{"formula": "Rb₃PdH₃", "sg": "#123", "xc": "r2SCAN", "total magnetic moment per atom [μB per atom]": 0.00}
{"formula": "Y₇Rh₃", "sg": "#186", "xc": "r2SCAN", "E_form [eV atom⁻¹]": -0.60}
{"formula": "GdPdZn", "sg": "#189", "xc": "r2SCAN", "E_form [eV atom⁻¹]": -0.71}
{"formula": "LiMnF₄", "sg": "#14", "xc": "r2SCAN", "V/N [Å³/atom]": 10.9}
{"formula": "LuHgAsTe", "sg": "P3m1", "xc": "r2SCAN+rVV10", "total magnetic moment per atom [μB per atom]": 0.00}
{"formula": "BPH₂F₆", "sg": "#1", "xc": "HSE06", "theoretical band gap [eV]": 9.41}
{"formula": "CsFe₂F₆", "sg": "#74", "xc": "r2SCAN+U", "density ρ [g/cm^3]": 4.11, "E_compound − E_competing phases [meV atom⁻¹]": -19}
{"formula": "SrIBr", "sg": "Pnma", "xc": "vdW-DF3-opt2", "E_form [eV atom⁻¹]": -2.00}
{"formula": "NaCuSnTe₂", "sg": "#129", "xc": "HSE06", "theoretical smallest direct band-gap energy E_g,dir [eV]": 0.85}
{"formula": "Na₂TaSbO₆", "sg": "#148", "xc": "HSE06", "E_form [eV atom⁻¹]": -2.16}
{"formula": "Mg₄O₃(OH)₂", "sg": "#164", "xc": "vdW-DF3-opt2", "total magnetic moment per atom [μB per atom]": 0.00}
{"formula": "BaCaAsH", "sg": "#187", "xc": "G0W0 from r2SCAN, before the exciton", "theoretical fundamental gap from G0W0 without electron–hole interaction [eV]": 2.32}
{"formula": "(SCl₂)(POCl₃)", "sg": "#11", "xc": "r2SCAN", "density ρ [g/cm^3]": 1.89, "E_compound − E_competing phases [meV atom⁻¹]": 42, "crystal binding energy relative to isolated atoms [eV atom⁻¹]": 2.77}
{"formula": "vanadium(II) oxide", "sg": "#194", "xc": "r2SCAN+U", "density ρ [g/cm^3]": 5.51, "experimental value": "VO (Fm-3m): density 5.758 g/cm³"}
{"formula": "CeTh₂O₆", "sg": "#164", "xc": "r2SCAN+U", "total magnetic moment per atom [μB per atom]": 0.00}
{"formula": "ferrous perrhenate", "sg": "#2", "xc": "r2SCAN+U", "density ρ [g/cm^3]": 2.74, "E_compound − E_competing phases [meV atom⁻¹]": 31}